Simulation summary

- Y4N3 (space group Pm-3m): r2SCAN CIE L* 58, CIELAB a* 9, CIELAB b* 1, C* (CIELAB color) 9
- Li2CeF6 (space group P-31m): HSE06 calculated direct gap E_g^dir 5.13 eV, bandgap calculated with spin–orbit coupling (SOC) 5.02 eV